When ZrInTbS₅ in P-1 is calculated with r2SCAN+rVV10, the density ρ is 4.47 g/cm^3 and the energy above the convex hull of competing phases is 118 meV atom⁻¹. We ran DFT (r2SCAN) on Al2C in R-3m and found that its density ρ is 2.76 g/cm^3, its energy above the convex hull of competing phases is 143 meV atom⁻¹, its cohesive energy of the solid is 4.96 eV/atom and its DOS at EF is 0.16 per eV per atom. When GeB₄CO₆ in F-43m is calculated with DFT (r2SCAN), the density ρ is 3.96 g/cm^3 and the cohesive energy of the solid is 6.36 eV/atom. When indium monoxide (InO) in I4/mmm is calculated with DFT (r2SCAN), the density ρ is 5.96 g/cm^3 and the cohesive energy of the solid is 4.17 eV/atom. We ran DFT (r2SCAN) on Co₂YLuC₂ in Pmmm and found that its density ρ is 7.62 g/cm^3, its energy above the convex hull of competing phases is 3 meV atom⁻¹, its cohesive energy of the solid is 5.90 eV/atom and its DOS at EF is 0.27 per eV per atom. In experiments on CuB2O4 (tetragonal, I-42d), the density is 3.859 g/cm³. When CuB2O4 in C2/c is calculated with r2SCAN+U, the density ρ is 4.56 g/cm^3 and the energy above the convex hull of competing phases is 111 meV atom⁻¹. We ran DFT (r2SCAN) on Cu₂₅Ni₅Mn₆ in P4/mmm and found that its density ρ is 8.70 g/cm^3, its energy above the convex hull of competing phases is 36 meV atom⁻¹, its cohesive energy of the solid is 3.94 eV/atom and its DOS at EF is 0.40 per eV per atom. We ran DFT (r2SCAN) on In₃FeCaO₄ in R-3m and found that its density ρ is 5.38 g/cm^3, its energy above the convex hull of competing phases is 163 meV atom⁻¹ and its cohesive energy of the solid is 4.41 eV/atom. When Y4As2Se3 in Immm is calculated with r2SCAN+rVV10, the density ρ is 5.10 g/cm^3, the cohesive energy of the solid is 5.53 eV/atom and the DOS at EF is 0.024 per eV per atom. When Ti₂Y₂Si₃ in R-3m is calculated with DFT (r2SCAN), the density ρ is 3.92 g/cm^3, the energy above the convex hull of competing phases is 315 meV atom⁻¹, the cohesive energy of the solid is 5.04 eV/atom and the DOS at EF is 0.48 per eV per atom. When PdTe (P63/mmc) is measured, the cohesive energy is 626 kJ/mol (heats of formation). When PdTe (kotulskite, nickeline type, P63/mmc) is measured, the density is 9.18 g/cm³. We ran r2SCAN+rVV10 on PdTe in P21/c and found that its density ρ is 8.92 g/cm^3, its cohesive energy of the solid is 3.84 eV/atom and its DOS at EF is 0.428 per eV per atom. We ran rev-vdW-DF2 on AlAu₂P₃S₁₂ in P-42m and found that its density ρ is 3.05 g/cm^3 and its energy above the convex hull of competing phases is 33 meV atom⁻¹. We ran r2SCAN+rVV10 on Bi2Se in P-3m1 and found that its density ρ is 8.67 g/cm^3, its energy above the convex hull of competing phases is 6 meV atom⁻¹, its cohesive energy of the solid is 2.84 eV/atom and its DOS at EF is 0.05 per eV per atom. When AgMg₃Sb₃ in P-6m2 is calculated with r2SCAN+rVV10, the density ρ is 5.42 g/cm^3, the energy above the convex hull of competing phases is 209 meV atom⁻¹, the cohesive energy of the solid is 2.57 eV/atom and the DOS at EF is 0.23 per eV per atom. When Ba₃CS in P-1 is calculated with DFT (r2SCAN), the density ρ is 3.75 g/cm^3, the energy above the convex hull of competing phases is 17 meV atom⁻¹, the cohesive energy of the solid is 4.34 eV/atom and the DOS at EF is 0.32 per eV per atom. When MnScThO5 in Pc is calculated with r2SCAN+U, the density ρ is 7.00 g/cm^3 and the energy above the convex hull of competing phases is 82 meV atom⁻¹. When Zn2Ti2O5 in C2/m is calculated with r2SCAN+U, the density ρ is 4.75 g/cm^3 and the energy above the convex hull of competing phases is 54 meV atom⁻¹. When BiGeNbSe₆ in P-1 is calculated with r2SCAN+rVV10, the density ρ is 6.01 g/cm^3, the energy above the convex hull of competing phases is 36 meV atom⁻¹ and the cohesive energy of the solid is 3.82 eV/atom. We ran DFT (r2SCAN) on Rh₅V₃Ba in C2/m and found that its density ρ is 7.99 g/cm^3, its energy above the convex hull of competing phases is 65 meV atom⁻¹, its cohesive energy of the solid is 5.14 eV/atom and its DOS at EF is 0.63 per eV per atom. We ran DFT (r2SCAN) on Cr₂MgC in P-3m1 and found that its density ρ is 4.32 g/cm^3, its cohesive energy of the solid is 3.99 eV/atom and its DOS at EF is 0.048 per eV per atom. We ran r2SCAN+rVV10 on C₃HBN in P-3m1 and found that its density ρ is 2.46 g/cm^3, its energy above the convex hull of competing phases is 40 meV atom⁻¹ and its cohesive energy of the solid is 6.58 eV/atom. We ran DFT (r2SCAN) on V₃HfSr₄O₁₂ in Im-3m and found that its density ρ is 6.05 g/cm^3, its energy above the convex hull of competing phases is 31 meV atom⁻¹ and its cohesive energy of the solid is 6.24 eV/atom. When BiGaZr₅ in Pnma is calculated with DFT (r2SCAN), the density ρ is 7.70 g/cm^3, the energy above the convex hull of competing phases is 100 meV atom⁻¹, the cohesive energy of the solid is 5.15 eV/atom and the DOS at EF is 0.61 per eV per atom. We ran DFT (r2SCAN) on In₆B in P-1 and found that its density ρ is 6.82 g/cm^3, its cohesive energy of the solid is 2.89 eV/atom and its DOS at EF is 0.39 per eV per atom. We ran r2SCAN+U on Cu20Fe2O13 in C2 and found that its density ρ is 5.67 g/cm^3 and its energy above the convex hull of competing phases is 37 meV atom⁻¹. When Cu₂NiW in Pmm2 is calculated with DFT (r2SCAN), the density ρ is 12.40 g/cm^3, the energy above the convex hull of competing phases is 50 meV atom⁻¹, the cohesive energy of the solid is 5.08 eV/atom and the DOS at EF is 0.45 per eV per atom. Experiment gives ZnAg2SiS4 (monoclinic, Pc) a density of 4.366 g/cm³ (calculated from X-ray cell). We ran r2SCAN+rVV10 on ZnAg₂SiS₄ in I-42m and found that its density ρ is 4.44 g/cm^3, its energy above the convex hull of competing phases is 33 meV atom⁻¹ and its cohesive energy of the solid is 3.71 eV/atom. When RuNa₃O₄ in P2/c is calculated with DFT (r2SCAN), the density ρ is 4.20 g/cm^3 and the cohesive energy of the solid is 4.21 eV/atom. We ran DFT (r2SCAN) on ZnPdIrRuNiY in Pm and found that its density ρ is 10.28 g/cm^3, its energy above the convex hull of competing phases is 209 meV atom⁻¹, its cohesive energy of the solid is 4.96 eV/atom and its DOS at EF is 0.71 per eV per atom. When BaMo2O6 in P-1 is calculated with DFT (r2SCAN), the density ρ is 5.24 g/cm^3, the energy above the convex hull of competing phases is 66 meV atom⁻¹, the cohesive energy of the solid is 5.85 eV/atom and the DOS at EF is 0.06 per eV per atom. We ran r2SCAN+U on Sr2V2O5 in Pnma and found that its density ρ is 4.83 g/cm^3 and its energy above the convex hull of competing phases is 22 meV atom⁻¹. We ran r2SCAN+rVV10 on MoInAuS₄ in Pca2₁ and found that its density ρ is 6.07 g/cm^3, its energy above the convex hull of competing phases is 269 meV atom⁻¹, its cohesive energy of the solid is 3.99 eV/atom and its DOS at EF is 0.46 per eV per atom.